Simulation summary

We ran rVV10 on tetragonal CCoFe2Sc [No. 123] (remark: doubtful: the result may owe much to the strain of another method's geometry) and found that its largest spin moment on one atom is 1.065 μB.
When orthorhombic TeV [No. 63] (ε_[100] = +2.4%, uniaxial) is calculated with HSE06, the largest spin moment on one atom is 2.412 μB.